{"compound": "NbTiO4", "space_group": "#51", "system": "-0.75% [010] uniaxial strain", "method": "MACE-MPA-0 (machine-learned potential)", "cell volume per atom [Å³ per atom]": 19}
{"compound": "GeSi3", "space_group": "#5", "system": "-3% equibiaxial strain in (001)", "method": "revTPSS", "computed E_gap [eV]": 0.0}
{"compound": "SrZnF4", "space_group": "Cmc21", "method": "AM05", "remark": "doubtful", "mh* (harmonic average over directions) [m_0]": 2.442}
{"compound": "TlGeBrI2", "space_group": "#8", "method": "WC", "remark": "doubtful: it includes the strain energy of another functional's geometry", "formation energy [eV per atom]": -0.6}
{"compound": "PbSi4CGe4", "space_group": "#160", "method": "rev-vdW-DF2", "lattice parameter a [Å]": 3.569, "lattice parameter c [Å]": 56.89, "crystal density [g/cm^3]": 4.939, "average distance from each atom to its closest neighbor [Å]": 2.309, "minimum first-shell coordination distance d_min of Pb [Å]": 2.479, "longest Pb–neighbour distance in the first coordination sphere [Å]": 2.479}
{"compound": "anatase-type ZrO2", "method": "MACE-MPA-0 (machine-learned potential)", "remark": "without LO-TO splitting", "maximum zone-center phonon frequency (no LO-TO splitting) [1/cm]": 541, "expt.": "ZrO2 (monoclinic, P21/c): highest zone-centre phonon 757 cm⁻¹ (highest Raman-active mode, Raman spectroscopy)"}
{"compound": "MnFePtPd9", "space_group": "P3m1", "method": "PBE", "net magnetic moment μ [μ_B/atom]": 0.8}
{"compound": "Pb2SSe", "space_group": "#123", "system": "+3% [001] uniaxial strain", "method": "WC", "frequency of the lowest Γ-point optical mode (negative values denote imaginary frequencies) [1/cm]": -49.60}